Simulation summary

| Crystal | Space group | Case | Functional | Result |
|---|---|---|---|---|
| monoclinic zirconia | - | Ca-Sr pair (Ca_{Zr}–Sr_{Zr}) | HSE06 | magnetic moment (q = -4) 0 μB |
| α-alumina | - | F-Zn pair (F_{O}–Zn_{Al}) | HSE06 | magnetic moment (q = +1) 1 μB; magnetic moment (q = 0) 0 μB; magnetic moment (q = -2) 0 μB |
| monoclinic hafnium oxide | P21/c | oxygen divacancy (V_{O}–V_{O}) | HSE06 | magnetic moment (q = +4) 0 μB; magnetic moment (q = +3) 1 μB; magnetic moment (q = +2) 0 μB; magnetic moment (q = +1) 1 μB; magnetic moment (q = 0) 0 μB; magnetic moment (q = -1) 1 μB |
| GaN (gallium nitride) | - | As-As pair (As_{N}–As_{N}) | HSE06 | magnetic moment (q = +2) 0 μB; magnetic moment (q = +1) 1 μB; magnetic moment (q = 0) 0 μB |